Simulation summary

- Lu4FeCd3 [P4/mmm]: r²SCAN elastic constant C33 88.89 GPa, elastic constant C44 55.96 GPa, VRH Poisson's ratio 0.290, polycrystalline P-wave velocity 3.451 km s⁻¹, speed of sound (shear waves, polycrystal) 1.877 km s⁻¹, Debye temperature (elastic) 221.8 K
- Ca2MnS3 [P-3m1]: r2SCAN+SOC (remark: not the ground state) net magnetization 0.83 μ_B/atom
- BaSnBi2 [Cmcm]: MACE-MPA-0 (machine-learned potential) formation enthalpy -0.43 eV/atom
- Zr3MoSe6 [R-3]: r²SCAN volumetric mass density 6.184 g/cm^3, mean distance to the closest neighbouring atom 2.650 Å, unit cell dimension a 6.503 Å, lattice constant c 18.55 Å, avg. NN distance at the Mo site (6 neighbors) 2.621 Å
- CoPd3Ni3 [R3m]: SevenNet-0 (machine-learned potential) bulk modulus 178 GPa
- Ba2CaSe3 [P-3m1]: PBEsol (remark: without LO-TO splitting) ω_max(Γ) 213 cm⁻¹
- MgPbSnTe3 [P3m1], ε_[0001] = +1.5%, uniaxial: PET-OMat-S (machine-learned potential) mean atomic volume 31.9 Å3/atom
- CaLaNi4Ge4 [P4/mmm]: MACE-MPA-0 (machine-learned potential) (remark: without LO-TO splitting) ω_max(Γ) 222 cm⁻¹
- CdZn5S5Se [P3m1]: PET-OMAD-S (machine-learned potential) mean atomic volume 20.6 Å3/atom
- Fe2Pd3Ni3 [Pm], +0.75% isotropic strain within the (001) plane: EAM (force field) elastic strain energy 1.140 meV per atom, mean in-plane normal stress in the tension-positive convention 1.882 GPa
- WCo2Ni [I-4m2]: LDA mean density of states in a window of roughly ±0.2 eV centred on EF 1.247 states/eV per atom, mean magnitude of the group velocity on the Fermi surface 1.707 10⁵ m/s, degree of spin polarisation around EF -35.92 %, highest spin magnetic moment among all atomic sites 0.469 μB
- Cr2CdC [Cm], ↑↑↓ spin order: LDA calculated bandgap energy 0.00 eV
- PbCd2Te3 [C2/c]: r²SCAN volumetric mass density 7.455 g/cm^3, mean distance to the closest neighbouring atom 3.049 Å, unit cell dimension a 7.620 Å, cell length b 13.24 Å, lattice constant c 7.619 Å, conventional unit-cell parameter β 109.2 °
- In3Ga4AlAs8 [Pm], -1% biaxial strain in the (010) plane: OFR2 elastic strain energy 2.272 meV per atom, mean in-plane normal stress in the tension-positive convention -1.343 GPa
- Zr4PtCu [I422]: PBEsol formation enthalpy -0.47 eV/atom
- Al2O6BrCl [R3m], on the lattice of Tl2O6BrCl: mTASK calculated bandgap energy 3.16 eV
- Hf4MgC2As [P-6m2]: TASK mean density of states in a window of roughly ±0.2 eV centred on EF 0.446 states/eV per atom
- Zr3TiBi4 [P3m1]: HSE06 (remark: without LO-TO splitting) ω_max(Γ) 219 cm⁻¹
- Mn2Ga2S5 [P63/mmc]: HSE06 (remark: not the ground state) highest spin magnetic moment among all atomic sites 4.501 μB
- silicon(IV) chloride [I-43m], pressure: 1 GPa: r2SCAN+D3(BJ) mean atomic volume 28.9 Å3/atom
- CaIr2In2 [I4/mmm], I4/mmm symmetry prior to optimization: PBEsol formation enthalpy -0.25 eV/atom
- PtNi2Ge4 [R-3m], -2.4% isotropic strain within the (0001) plane: LDA mean atomic volume 14.3 Å3/atom
- La2NiCd4Ge2 [I4/mmm]: MACE-MPA-0 (machine-learned potential) bulk modulus 51 GPa
- Cs3K2AuBi2 [R-3m]: r²SCAN mean atomic volume 43.4 Å3/atom
- dimagnesium silicate [P-3m1], -2.4% biaxial strain in (0001), no Poisson relaxation: MS2 electron band mass 0.41 m_e
- Ni7Ag [Fm-3m]: HSE12 (remark: doubtful: the run may have ended in a false, metastable or unconverged electronic or spin state) mean density of states in a window of roughly ±0.2 eV centred on EF 0.281 states/eV per atom, degree of spin polarisation around EF -17.17 %, highest spin magnetic moment among all atomic sites 1.085 μB
- CIN [R3m]: HSE06+D3 unit cell dimension a 7.070 Å, lattice constant c 5.861 Å, volumetric mass density 3.002 g/cm^3, mean distance to the closest neighbouring atom 1.439 Å; vs experiment: a = 6.87, c = 6.02 Å (hexagonal)
- HfZrSn2O8 [Pm]: r²SCAN mean atomic volume 11.7 Å3/atom
- MgCdO2 [P4/nmm]: PBEsol+SOC calculated minimum vertical band gap 1.492 eV
- PbRuO3 [P21/m], at 2 GPa: mBJ directionally averaged hole effective mass (harmonic mean) 0.706 m_e
- Mg4Be3S6Se [R3m]: r²SCAN mean atomic volume 19.4 Å3/atom
- InGa3Al2N6 [R3], -3% isotropic strain within the (11-20) plane: PET-OMat-S (machine-learned potential) mean atomic volume 11.5 Å3/atom